First-principles data

## wolframite-type O4ScTa [P2/c]
r²SCAN+D3(BJ) results
cell volume per atom: 11.6 Å^3/atom

## CaIrO3-type Ga2O3 [Cmcm]
DFT-PBE results
remark: doubtful: it includes the strain energy of another functional's geometry
ΔHf: -1.54 eV atom⁻¹
measured: Ga2O3 (C2/m): formation enthalpy -1089 kJ/mol (298.15 K)